DFT results

Pa2NpO6 in P-3m1 by r²SCAN+U -> DOS at the Fermi level 0.31 per eV per atom
NaZn₄Sb₃ in P6₃/mmc, no. 194 by r2SCAN meta-GGA -> DOS at the Fermi level 0.041 per eV per atom
La₂Au₄Ga₃Sn in P-4m2, no. 115 by r2SCAN meta-GGA -> DOS at the Fermi level 0.46 per eV per atom
Ba₂GaBiP in P2₁/m, no. 11 by r²SCAN+rVV10 -> DOS at the Fermi level 0.42 per eV per atom